When the Ge-H cleavage reaction between F⁻(aq) and the Ge(SiH$_{3}$)(OH)$_{2}$-H cluster model of SiGe (3 further explicit waters, etchant at 1 mol/L, associative path) is calculated with ωB97M-V/SMD//B3LYP-D4 (remark: this method missed its lab check; ωB97M-V's barriers for Ge and SiGe are far above those from measured etch rates), the gas-phase electronic contribution to ΔG‡ at 25 °C is -8.7 kJ mol⁻¹, the continuum solvation contribution to ΔG‡ at 25 °C is 74.7 kJ mol⁻¹, the contribution of the zero-point energy change to the free energy of activation at 25 °C is 5.5 kJ mol⁻¹, the thermal enthalpy contribution to ΔG‡ at 25 °C is -5.8 kJ mol⁻¹ and the entropic barrier −TΔS‡ at 25 °C is 67.2 kJ mol⁻¹.
We ran r2SCAN+rVV10 on one NH3 molecule on free-standing pristine hexagonal bilayer SiO2 (in its physisorption well) and found that its greatest distance by which a membrane atom is displaced is 0.02 Å and its total magnetization is 0.00 μ_B.
We ran r²SCAN on an O atom (bonded to 2 Ga and 1 Zn; 2.65 Å from the defect) at interstitial H (charge +1; as a hydroxyl; nearest metals Ga at 2.4 Å, Zn at 2.5 Å, Ga at 2.7 Å, Ga at 3.4 Å and Zn at 3.5 Å) in amorphous InGaZnO$_{4}$ with a low mass density of 5.24 g cm⁻³ (remark: such values missed their lab check; a learned potential made the glass) and found that its oxygen-17 quadrupolar coupling C_Q is 5.86 MHz and its asymmetry η$_{Q}$ of the quadrupole coupling tensor is 0.34.
We ran r2SCAN+rVV10 on Sc_ad on free-standing ML 2H-WSe$_{2}$ (remark: such values missed their lab check) and found that its transition level ε(2+/+) measured from the VBM is -0.10 eV, its transition level ε(2+/+) measured down from the CBM is 1.80 eV and its (+2/+1) charge transition level relative to the vacuum level is -5.44 eV.
When the gas-phase reaction W(OiPr)5 → WH(OiPr)4 + Me2CO is calculated with ωB97M-V//PBE0-D3(BJ) (remark: not checked against measurements), the enthalpy change of the reaction at 298 K is 162.2 kJ mol⁻¹, the free energy change ΔG for the reaction at 298 K, 1 bar is 104 kJ mol⁻¹, the free energy change ΔG for the reaction at 500 K, 1 bar is 64 kJ mol⁻¹ and the free energy change ΔG for the reaction at 700 K, 1 bar is 24 kJ mol⁻¹.
We ran HSE06 (partly with r2SCAN force constants) + T-matrix and Boltzmann transport on a Ta-for-C substitution (Ta$_{C}$) in 4H-SiC (space group P6$_{3}$mc) (4H polytype, quasi-cubic (k) C site, charge +1, Ta relaxed off the site, no free-carrier scattering, averaged over directions) (remark: the same calculation in r2SCAN missed its lab check on dopants that give free carriers; the defect's scattering is probably a little low; rough, as it's largely extrapolated to long waves; from a small supercell, whose images affect the defect strongly) and found that its κ$_{lat}$(300 K) at a defect concentration of 1×10²¹ cm⁻³ is 30.8 W/(m K).
When epsilon1-Cu$_{3}$Ge (space group Pmmn) (with the a axis shorter than b) is calculated with r²SCAN (remark: not checked against measurements), the square of the intraband plasma energy along the a axis is 59.6 eV², the bb component of the squared intraband plasma frequency, (ħω_p,bb)² is 49.4 eV² and the c-axis Drude plasma energy squared is 41.3 eV².
When gaseous Ta(NMe2)3⁻ (doublet, anion of: tris(dimethylamido)tantalum) is calculated with ωB97X-D3(BJ) (remark: the ion is at best metastable), the zero-point vibrational energy is 6.596 eV.
When the gas-phase dissociative electron attachment e⁻ + BMe2(O2CH) → BMe(O2CH)⁻ + CH3 is calculated with ωB97M-V//ωB97X-D3(BJ) (remark: not checked against measurements), the reaction threshold energy from thermochemistry at 0 K is 2.77 eV.
We ran CCSD(T)//ωB97X-D3(BJ) on the dissociation of GeCl(NH$_{2}$)$_{2}$ into Ge(NH$_{2}$)$_{2}$ and Cl in the gas phase (remark: not checked against measurements) and found that its bond dissociation energy (BDE) at 0 K is 1.96 eV.
We ran r2SCAN+rVV10 on free-standing wz-ZnO(11$\bar{2}$0) (bulk space group P6_3mc, thickness of 10 cation layers) (with 1 × (3 O replaced by 2 N) on each face per 29 Å² cell) (remark: not checked against measurements) and found that its eff. coordination no., cation layer 1 from the surface, avg. of both faces is 2.0, its eff. coordination no., cation layer 2 from the surface, avg. of both faces is 3.0, its eff. coordination no., cation layer 3 from the surface, avg. of both faces is 4.0, its eff. coordination no., cation layer 4 from the surface, avg. of both faces is 4.0 and its eff. coordination no., cation layer 5 from the surface, avg. of both faces is 4.0.
When triethylaluminium adsorbed on a-Si$_{3}$N$_{4}$ surface bearing 4.3 NH$_{2}$ groups and 4.3 NH groups per nm² (1.16 nm² cell) is calculated with r2SCAN+rVV10 (remark: one patch of a glass that a learned potential made; the slab has a lower form), the shortest distance from the molecule's Al to the surface's N is 2.02 Å and the Bader charge of the adsorbate is -0.02 e.